First-principles data

Crystal & Symmetry & System & Theory & Mean distance to the nearest neighbour [Å] & Distance between the film's outermost nuclei [Å] & Shortest distance between two atoms [Å] \\
\hline
YZn2Ga & P63/mmc & (10-10) surface, 11.1 Å film & DFT-r2SCAN & 2.676 & 9.849 & 2.526 \\
VK2Br6(1 1 0) surface & C2/m & 11.7 Å thin film & DFT-HSE06 & 2.665 & 9.110 & 2.405 \\